{"compound": "W(110), with half a layer of O in threefold hollows (2×1)", "system": "O atom (in CH3O; bonded to C, and to 3 W of the surface) of the adsorbed product of the step MeOH → OMe* + H* (MeOH dissociates at a bond to H), coverage 0.88 per nm²", "method": "RPBE ΔSCF on r²SCAN+rVV10 geometries", "remark": "not checked against measurements; the product may have lower forms", "core-level O 1s binding-energy shift (relative to O bonded to H and C in gaseous MeOH, after adding the adsorbate-free surface's work function) [eV]": -1.89}
{"compound": "clean hexagonal La2O3(0001)", "system": "surface O atom (bonded to O and 3 La; 1.4 Å below the adsorbate-free surface's top heavy atom) beside reacted SF6 (split into F4S (on La) and 2 × F (on La)), surface coverage 0.83 nm⁻²", "method": "HSE06 ΔSCF on r²SCAN+rVV10 geometries", "remark": "its lab check passed, but had no case like this; the substrate's O line converged slowly; other products may be lower; a little less sure, as it converged slowly", "O 1s chemical shift referenced to the substrate's own O 1s line [eV]": 3.17}
{"compound": "hydroxylated monoclinic HfO2(001) surface (7.6 bridging OH/nm²)", "system": "O atom (in MoO2; bonded to Mo) of the adsorbed product of the step O-H* + O-MoO2Cl* → (O)2MoO2* + HCl (earlier: MoO2Cl2 binds at O-H and loses Cl as HCl), surface coverage 0.95 nm⁻²", "method": "HSE06 ΔSCF on r²SCAN+rVV10 geometries", "remark": "not checked against measurements; the product may have lower forms", "O 1s binding energy shift relative to O bonded to Mo in gas-phase MoO2Cl2 [eV]": -2.53}
{"compound": "rhombohedral LaAlO3", "system": "(N_O + H_i) complex, charge 0, atom: O with 2 Al at 1.91 Å and 4 La at 2.44 to 2.82 Å, 4.7 Å from the defect", "method": "PBEsol ΔSCF on r²SCAN geometries", "remark": "such values missed their lab check", "EB(O 1s) − EB(O 1s, perfect crystal) [eV]": 0.08}
{"compound": "amorphous SiO2 on an amorphous InGaZnO4 substrate", "system": "O atom (bonded to 1 S at 1.53 Å and 1 Ga at 1.92 Å with an angle of 131°; bonded to the added S; 3.4 Å into the amorphous InGaZnO4 from the interface) at an O vacancy with added S (charge +6; 2.8 Å into the amorphous InGaZnO4 from the interface) in a stack", "method": "r²SCAN ΔSCF on HSE06 geometries", "remark": "atoms' shifts narrowly missed their lab check; one small model of the interface; includes a wider rearrangement of the stack; an unsure alignment; atoms move off their sites; the passivant doesn't stay bonded at the defect", "O 1s chemical shift from the average binding energy in the bulk-like region of the amorphous InGaZnO4 in the absence of the defect [eV]": 2.55}
{"compound": "non-crystalline Ga-Zn oxide of metal composition Ga:Zn = 2:1", "system": "O atom (neighbours Ga at 1.82 Å (which has 4 O), Zn at 1.92 Å (4 O), Zn at 1.94 Å (5 O); 2.74 Å from the defect) at interstitial H (charge -1; as H on metal; nearest metals Ga at 1.6 Å, Ga at 2.7 Å, Zn at 2.8 Å, Zn at 3.0 Å and Ga at 3.0 Å)", "method": "LAK ΔSCF on r²SCAN geometries", "remark": "not checked against measurements; a learned potential made the glass; usually not the lowest form at this charge; includes a lasting rearrangement of the glass; without the cell's charged background, about 0.2 eV higher per unit of positive charge", "O 1s core-level shift (CLS) from the mean O binding energy in the pristine film [eV]": -0.91}